When a complex of a substitutional tantalum impurity at the zirconium site and a substitutional silicon impurity at the zirconium site (TaZr–SiZr) in monoclinic ZrO2 (P21/c) (charge 0, spin 1/2, about C1 symmetry, nucleus: Zr with 7 O at 2.04 to 2.28 Å, 3.47 Å from the atom with the most spin) is calculated with r2SCAN on HSE06 geometries (remark: hardly checked against measurements for such a metal; this charge is never the stable one; the isotropic part is numerically unsure by about 3 MHz; the isotropic part lacks core polarization; in a test radical the isotropic part was over 25% off the all-electron value), the isotropic ⁹¹Zr hyperfine coupling a is -6.68 MHz.
When a complex of a substitutional tungsten impurity at the hafnium site and a substitutional magnesium impurity at the hafnium site (WHf–MgHf) in ZrHfO4 (Pc) (polar orthorhombic phase, Hf and Zr in alternate (001) planes, charge -1, spin 1/2, about C1 symmetry, nucleus: Zr with 7 O at 2.02 to 2.26 Å, 3.44 Å from the atom with the most spin) is calculated with DD-PBE0 on HSE06 geometries (remark: hardly checked against measurements for such a metal; the isotropic part is numerically unsure by about 3 MHz; the isotropic part lacks core polarization), the isotropic ⁹¹Zr hyperfine coupling a is -14.5 MHz.